DFT results

tetragonal lithium gallium selenide in No. 115 was studied in DFT-r2SCAN (remark: without LO-TO splitting), where its highest-frequency Γ mode without LO–TO splitting equals 376 cm⁻¹. Within DFT-PBEsol, Mn2CoNi9 in P-3m1 (remark: without LO-TO splitting) is found to have a highest-frequency Γ mode without LO–TO splitting of 299 cm⁻¹.